At the DFT (r2SCAN) level, SrHfGe2O6 (F-43m) (remark: doubtful) shows an electron band mass of 0.39 m0.
According to r2SCAN+D3(BJ), PF3 (Ama2) (+0.75% biaxial strain in the (100) plane) has an electron band mass of 2.03 m0.
According to DFT (PBEsol), Hg2Mg4S3Se3 (P3m1) has an electron band mass of 0.12 m0.
At the rev-vdW-DF2 level, ethenetetracarbonitrile (P2_1/c) (biaxial ε_∥ = +0.8%, (010) plane) shows an electron band mass of 1.48 m0.
At the rVV10 level, Ge2Sn3ZnO6 (P4mm) shows an electron band mass of 0.68 m0.
At the rev-vdW-DF2 level, C20H8N2S4 (P2_1) (under 3 GPa pressure) shows an electron band mass of 6.49 m0.
At the DFT (PBEsol) level, Cd3Zn3Se5Te (P3m1) ((0001) plane strained biaxially by +1.6%, remaining dimensions unchanged) shows an electron band mass of 0.06 m0.
According to r2SCAN+D3(BJ), β-gallium monosulfide (P6_3/mmc) ([11-20] axis strained uniaxially by +0.75%) has an electron band mass of 0.45 m0.
At the DFT (r2SCAN) level, CaNa2Se2 (P-3m1) (at the lattice parameters of CaAg2Se2) shows an electron band mass of 0.25 m0.
At the WC level, LaBiAl2O6 (P-3m1) shows an electron band mass of 0.45 m0.
According to DFT (PBEsol), LaTaO4 (Cmc21) (+3% uniaxial strain along [100]) has an electron band mass of 1.00 m0.
According to hybrid DFT (HSE06), ScY6GaN8 (P3m1) (on the lattice of ScIn6GaN8) has an electron band mass of 0.35 m0.
According to vdW-DF3-opt1, SrZrSbPO8 (Cm) has an electron band mass of 0.84 m0.
According to r2SCAN+D3(BJ), Ba2Ag2S2Se (C2/m) has an electron band mass of 0.31 m0.
According to rSCAN, wurtzite cadmium monosulfide (biaxial ε_∥ = +1%, (10-10) plane) has an electron band mass of 0.14 m0. When unstrained CdS (wurtzite, P63mc) is measured, the electron mass is 0.21 m_e (300 K).
At the HLE17 level, BeZn5S5Se (P3m1) shows an electron band mass of 0.26 m0.